r²SCAN predicts that an O atom (neighbours Zn at 1.89 Å (which has 4 O), In at 2.03 Å (4 O), In at 2.06 Å (6 O); 3.86 Å from the defect) at an O vacancy (charge +1; the missing O was bonded to 1 In, 1 Ga and 1 Zn; nearest metals In at 2.1 Å, Ga at 2.2 Å, Zn at 2.4 Å, Zn at 3.2 Å and Ga at 3.2 Å) in amorphous InGaZnO_x (In/Ga/Zn molar ratio 1/3/6) (remark: not checked against measurements; a learned potential made the glass; it may ionize in a larger cell; this form is never the stable one in HSE06) has an isotropic ¹⁷O hyperfine coupling of -34.3 MHz, a principal ¹⁷O hyperfine value (smallest in size) of -26.6 MHz, a principal ¹⁷O hyperfine value (middle in size) of -26.7 MHz and a principal ¹⁷O hyperfine value (largest in size) of -49.7 MHz.

LAK on r2SCAN geometries gives an O atom (neighbours Ga at 1.89 Å (which has 4 O), Zn at 1.96 Å (3 O), Zn at 1.99 Å (4 O), Zn at 2.31 Å (4 O); 3.2 Å from the defect) at an O vacancy (charge +1; the missing O was bonded to 2 Ga and 1 Zn; nearest metals Zn at 1.9 Å, Ga at 2.1 Å, Ga at 2.3 Å, Ga at 3.2 Å and Zn at 3.2 Å) in amorphous oxide of Ga and Zn in the atomic ratio 1:1 (remark: not checked against measurements; a learned potential made the glass; it may ionize in a larger cell; this form is never the stable one in HSE06) an isotropic ¹⁷O hyperfine coupling of -64.6 MHz, a principal ¹⁷O hyperfine value (smallest in size) of -58.7 MHz, a principal ¹⁷O hyperfine value (middle in size) of -58.9 MHz and a principal ¹⁷O hyperfine value (largest in size) of -76.1 MHz.